Computed values

compound & system & theory & remark & O 1s BE shift (initial state only) vs. mean O BE of the defect-free film [eV] & initial-state O 1s core-level binding energy shift relative to the same atom in the defect-free structure [eV] \\
\hline
amorphous InGaZnO$_{4}$ & O atom (bonded to 1 In, 1 Ga and 1 Zn; 2.93 Å from the defect) at interstitial H (charge +1; as a hydroxyl; nearest metals In at 2.5 Å, Ga at 2.6 Å, Ga at 2.7 Å, Zn at 2.7 Å and In at 3.0 Å) & DFT (r2SCAN) & not checked against measurements; a learned potential made the glass; without the cell's charged background, about 0.2 eV higher per unit of positive charge; with the core hole its sign may differ & -0.39 & 0.40 \\